## Sc2H3P3O9 [P6_3/m, hexagonal], +3.6% biaxial strain parallel to (0001)
r²SCAN+D3(BJ)-ATM results
strain energy: 3.342 meV atom⁻¹
avg. in-plane stress (+ = tension): 1.065 GPa

## lutetium sulfide [R-3c, rhombohedral], uniaxial strain ε = -2% along [11-20]
SevenNet-0 (machine-learned potential) results
strain energy: 1.984 meV atom⁻¹
uniaxial stress (+ tensile, − compressive): -1.320 GPa

## Ge2SiN4 [Cc, monoclinic], -1% biaxial strain parallel to (001)
PET-OMat-S (machine-learned potential) results
strain energy: 3.021 meV atom⁻¹
avg. in-plane stress (+ = tension): -4.472 GPa

## Ag3KSe2 [C2/m, monoclinic], +1.6% biaxial strain parallel to (010)
GGA-PBEsol results
strain energy: 2.143 meV atom⁻¹
avg. in-plane stress (+ = tension): 0.921 GPa

## Ti5ZrN6 [C2/m, monoclinic], uniaxial strain ∥ [010]: +2.4%, transverse dimensions constant
GFN1-xTB (tight binding) results
strain energy: 7.440 meV atom⁻¹
uniaxial stress (+ tensile, − compressive): 8.390 GPa

## hexagonal lanthanum oxide [P-3m1, trigonal], -3% biaxial strain parallel to (11-20)
GGA-PBEsol results
strain energy: 14.76 meV atom⁻¹
avg. in-plane stress (+ = tension): -4.909 GPa

## B6AlSb7 [Cm, monoclinic], uniaxial strain ε = -1.2% along [100]
GGA-PBE results
strain energy: 1.262 meV atom⁻¹
uniaxial stress (+ tensile, − compressive): -1.669 GPa

## Ti2CaBaO6 [Pmm2, orthorhombic], uniaxial strain ε = +4.5% along [010]
rigid-ion Morse (force field) results
remark: doubtful
strain energy: 10.66 meV atom⁻¹
uniaxial stress (+ tensile, − compressive): 5.967 GPa

## WNbSe4, 2D sheet, biaxially strained in plane by +1.5%
SevenNet-l3i5 (machine-learned potential) results
strain energy: 5.129 meV atom⁻¹
mean in-plane stress (σxx + σyy)/2 (negative in compression): 1.593 N/m

## BST50 [P4/mmm, tetragonal], uniaxial strain ε = +0.8% along [001]
GGA-PBE results
strain energy: 0.563 meV atom⁻¹
uniaxial stress (+ tensile, − compressive): 1.852 GPa

## PdCo3 [R-3m, rhombohedral], -2% biaxial strain parallel to (0001)
EAM (force field) results
strain energy: 10.43 meV atom⁻¹
avg. in-plane stress (+ = tension): -7.153 GPa

## Ga4TeSeS2 [P3m1], -0.8% biaxial strain in the (0001) plane
PBE+D3(BJ) results
strain energy: 1.240 meV atom⁻¹
avg. in-plane stress (+ = tension): -0.924 GPa

## hexagonal gallium nitride, +2.4% biaxial strain parallel to (0001)
Stillinger-Weber (force field) results
strain energy: 16.54 meV atom⁻¹
avg. in-plane stress (+ = tension): 9.399 GPa

## Ni3CoSi8 [Pm-3m, cubic], [001], [110] shear strain component = +4.5%
GFN1-xTB (tight binding) results
strain energy: 3.118 meV atom⁻¹
shear stress τ: 1.615 GPa

## antifluorite K2O [Fm-3m], +1.6% uniaxial strain along [111], other dimensions held
PET-OMAD-S (machine-learned potential) results
strain energy: 0.607 meV atom⁻¹
uniaxial stress (+ tensile, − compressive): 0.549 GPa

## VTiSi2 [Immm, orthorhombic], uniaxial strain ε = +1% along [001]
MACE-MPA-0 (machine-learned potential) results
strain energy: 0.576 meV atom⁻¹
uniaxial stress (+ tensile, − compressive): 1.318 GPa

## In4CuAg [I422, tetragonal], -1% biaxial strain parallel to (110)
GGA-PBEsol results
remark: doubtful
strain energy: 0.947 meV atom⁻¹

## MoW2VSi8 [P2/m, monoclinic], +2% biaxial strain parallel to (010)
PET-MAD-S 1.6 (machine-learned potential) results
strain energy: 15.39 meV atom⁻¹
avg. in-plane stress (+ = tension): 9.031 GPa

## SnPb3STe3 [P4/mmm, tetragonal], ε_biax = +1% in the (001) plane, all other strains zero
SevenNet-l3i5 (machine-learned potential) results
strain energy: 2.090 meV atom⁻¹
avg. in-plane stress (+ = tension): 0.994 GPa

## GaInP2 [P3m1, trigonal], ε_biax = +2.4% in the (0001) plane, all other strains zero
GGA-PBEsol results
strain energy: 13.14 meV atom⁻¹
avg. in-plane stress (+ = tension): 3.765 GPa

## ilmenite-type lithium tantalate [R-3, rhombohedral], [11-20], [0001] shear strain component = +5.4%
GGA-PBE results
strain energy: 1.563 meV atom⁻¹
shear stress τ: 0.830 GPa

## sulfur [P3_121, trigonal], +0.75% biaxial strain parallel to (0001)
PET-OMAD-S+D3(BJ) (machine-learned potential) results
remark: doubtful: it relaxed to a cell whose proportions differ from the given one's by over 8%
strain energy: 0.244 meV atom⁻¹
avg. in-plane stress (+ = tension): 0.255 GPa

## layered perovskite MoSr2O4 [I4/mmm, tetragonal], uniaxial strain ε = -1.2% along [100]
PET-OMat-S (machine-learned potential) results
strain energy: 0.101 meV atom⁻¹
uniaxial stress (+ tensile, − compressive): -0.574 GPa

## GaIn4Sb5 [Cm, monoclinic], +1.2% biaxial strain parallel to (001)
GGA-PBE results
remark: doubtful
strain energy: 1.929 meV atom⁻¹